formula  space group  theory  (ρλ)_max (worst transport axis) [×10⁻¹⁶ Ω m²]
Sc2RhSi  Amm2  r2SCAN  26.8
Ni7Al3  C2/m  r2SCAN  22.9